Calculated properties

1. HfO2 (Pca21), N on O's site next to Ti on Hf's site, charge +1, at a 3-fold site of O, C1 symmetry: HSE06 at r2SCAN's lattice N–O bond length at the defect 1.476 angstrom